We ran HSE06 on r2SCAN geometries on an O atom (bonded to 1 In and 2 Ga; 3.90 Å from the defect) at interstitial H (charge -1; as a hydroxyl; nearest metals Ga at 2.4 Å, In at 2.5 Å, Zn at 2.6 Å, In at 2.6 Å and Ga at 3.5 Å) in amorphous InGaZnO$_4$ quenched at 3 K/ps (remark: such values missed their lab check; a learned potential made the glass; metals trap two of the electrons, and in HSE06 such forms are almost never as stable as charge +1; includes a lasting rearrangement of the glass) and found that its ¹⁷O quadrupolar coupling constant C_Q is 4.59 MHz.